DFT results

polar orthorhombic (Pca21) ZrO₂ with In on 6.25% of the cation sites and compensating vacancies on 1.56% of the O sites, (001) film at 0% biaxial strain, one quasi-random Zr30In2O63 cell, uniform polarization reversal with oxygen crossing the cation planes, through Pbcm | r²SCAN+rVV10 (remark: not checked against measurements) | energy barrier to polarisation reversal, ΔEb 147.0 meV per formula unit | energy of the polarization-reversed state with respect to the starting state, for a fixed dopant arrangement 11.1 meV per formula unit | Ps along c (ΔP/2) 67.2 μC/cm2
alpha-aluminum oxide, carbon–chlorine complex (CO–ClO), charge 0, spin 1/2, about C1 symmetry, nucleus: C with 4 Al at 1.90 to 1.97 Å, part of the defect and with the most spin | r²SCAN on HSE06 geometries | spin-up minus spin-down electron count in the atom's Voronoi cell 0.737 electrons